With ωB97X-D3(BJ), we obtain for the product complex of the gas-phase ligand exchange TaH2I3 + AlH3 → TaH3I2 + AlH2I (singlet) a H-Al Mayer bond order (additional bond between the two reactants) of 0.43 and a total Hirshfeld charge on the first reactant's atoms of -0.03 e.